Computed values

MoMn$_{2}$GeN (P4/mmm) | DFT (r2SCAN) | interband part of Im ε(ω) at a photon energy of 3 eV: 13 | interband part of Im ε(ω) at a photon energy of 5 eV: 11